amorphous B₀.₄₂H₀.₂₃Si₀.₂₃N₀.₁₂ (ρ = 1.703 g/cm³) | r2SCAN+rVV10 (remark: a learned potential made the glass) | harmonic heat capacity (500 K): 1.36 J/(g K) | harmonic heat capacity (600 K): 1.48 J/(g K)
amorphous Si₁₉Te₈₁ | r2SCAN+rVV10 (remark: a learned potential made the glass; its conductivities tend to be high) | Cahill-Pohl minimum thermal conductivity at 300 K: 0.22 W/(m K) | Cahill-Pohl minimum thermal conductivity at high temperature: 0.23 W/(m K) | longitudinal speed of sound: 2.14 km/s | transverse speed of sound: 1.15 km/s